DFT results

formula & symmetry & functional & result \\
\hline
Rb2Tm2NpSe6 & C2/m & r2SCAN+rVV10 & minimum thulium–selenium bond distance d_min 2.82 Å; minimum neptunium–selenium bond distance d_min 2.83 Å; minimum rubidium–selenium bond distance d_min 3.42 Å \\
CaUO3 & Pmma, orthorhombic & r2SCAN+U & minimum uranium–oxygen bond distance d_min 2.16 Å; minimum calcium–oxygen bond distance d_min 2.31 Å \\
Sc3Pd2Al4 & C2/m, monoclinic & DFT (r2SCAN) & minimum palladium–aluminum bond distance d_min 2.52 Å; minimum scandium–palladium bond distance d_min 2.85 Å; minimum scandium–aluminum bond distance d_min 2.86 Å \\
Pd2Cu2Ag7 & C2/m, monoclinic & DFT (r2SCAN) & shortest Cu–Cu distance 2.60 Å; minimum palladium–copper bond distance d_min 2.61 Å; minimum copper–silver bond distance d_min 2.64 Å; shortest Ag–Ag distance 2.70 Å \\
BaLuF5 & C2/c, monoclinic & DFT (r2SCAN) & minimum lutetium–fluorine bond distance d_min 2.19 Å; minimum barium–fluorine bond distance d_min 2.67 Å \\
ordered Mg0.5Zn0.5AgGa & P21/m, monoclinic & DFT (r2SCAN) & shortest Ga–Ga distance 2.55 Å; minimum zinc–gallium bond distance d_min 2.56 Å; minimum silver–zinc bond distance d_min 2.58 Å; minimum magnesium–zinc bond distance d_min 2.78 Å \\
BaAg5Sn7 & Imm2, orthorhombic & DFT (r2SCAN) & minimum silver–tin bond distance d_min 2.88 Å; shortest Ag–Ag distance 2.93 Å; shortest Sn–Sn distance 2.93 Å; minimum barium–tin bond distance d_min 3.45 Å \\
YIrB4 & Pbam, orthorhombic & DFT (r2SCAN) & shortest B–B distance 1.72 Å; minimum iridium–boron bond distance d_min 2.24 Å; minimum yttrium–boron bond distance d_min 2.63 Å \\
La4Mg7Ge6 & C2/m, monoclinic & DFT (r2SCAN) & minimum magnesium–germanium bond distance d_min 2.62 Å; minimum lanthanum–germanium bond distance d_min 3.15 Å \\
Sc6Si2SbSe3 & C2/m, monoclinic & DFT (r2SCAN) & minimum scandium–silicon bond distance d_min 2.67 Å; minimum scandium–selenium bond distance d_min 2.73 Å; minimum scandium–antimony bond distance d_min 2.83 Å \\
CuAu5Zn6 & Immm, orthorhombic & DFT (r2SCAN) & minimum gold–zinc bond distance d_min 2.64 Å; minimum copper–zinc bond distance d_min 2.64 Å \\
HfCo4Al & F-43m & DFT (r2SCAN) & shortest Co–Co distance 2.38 Å; minimum cobalt–aluminum bond distance d_min 2.80 Å; minimum hafnium–cobalt bond distance d_min 2.80 Å \\
LaMgOsO6 & P312 & DFT (r2SCAN) & minimum osmium–oxygen bond distance d_min 1.88 Å; minimum magnesium–oxygen bond distance d_min 2.05 Å; minimum lanthanum–oxygen bond distance d_min 2.43 Å \\
Tl3SbBr6 & P21/c, monoclinic & r2SCAN+rVV10 & minimum antimony–bromine bond distance d_min 2.80 Å; minimum thallium–bromine bond distance d_min 3.20 Å \\
Li4CuAl3O8 & R-3m, rhombohedral & DFT (r2SCAN) & minimum aluminum–oxygen bond distance d_min 1.91 Å; minimum copper–oxygen bond distance d_min 1.97 Å; minimum lithium–oxygen bond distance d_min 2.06 Å \\
Ca2CoH5 & I4mm, tetragonal & DFT (r2SCAN) & minimum cobalt–hydrogen bond distance d_min 1.55 Å; minimum calcium–hydrogen bond distance d_min 2.46 Å \\
InGa4Sn2 & C2/c, monoclinic & DFT (r2SCAN) & shortest Ga–Ga distance 2.50 Å; minimum gallium–tin bond distance d_min 2.72 Å; minimum indium–gallium bond distance d_min 2.76 Å \\
Co6ZnGa5 & Cmmm, orthorhombic & DFT (r2SCAN) & minimum cobalt–gallium bond distance d_min 2.46 Å; minimum cobalt–zinc bond distance d_min 2.49 Å \\
RbHoGeS3 & P21/m, monoclinic & r2SCAN+rVV10 & minimum germanium–sulfur bond distance d_min 2.31 Å; minimum holmium–sulfur bond distance d_min 2.68 Å; minimum rubidium–sulfur bond distance d_min 3.31 Å \\
C10H15NO2S & P21, monoclinic & r2SCAN+rVV10 & minimum carbon–hydrogen bond distance d_min 1.09 Å; minimum carbon–nitrogen bond distance d_min 1.28 Å; minimum oxygen–sulfur bond distance d_min 1.44 Å; shortest C–C distance 1.49 Å \\
CaLaNi2Si4 & Amm2, orthorhombic & DFT (r2SCAN) & minimum nickel–silicon bond distance d_min 2.29 Å; minimum calcium–silicon bond distance d_min 3.08 Å; minimum lanthanum–silicon bond distance d_min 3.12 Å \\
Co3Pt5 & P4/mmm & DFT (r2SCAN) & minimum cobalt–platinum bond distance d_min 2.62 Å \\
Rb3Ce2YTe6 & C2/m, monoclinic & r2SCAN+rVV10 & minimum yttrium–tellurium bond distance d_min 3.12 Å; minimum cerium–tellurium bond distance d_min 3.21 Å; minimum rubidium–tellurium bond distance d_min 3.61 Å \\
Hf3Mn2Ni & P4/mmm & DFT (r2SCAN) & minimum hafnium–manganese bond distance d_min 2.66 Å; minimum hafnium–nickel bond distance d_min 2.75 Å \\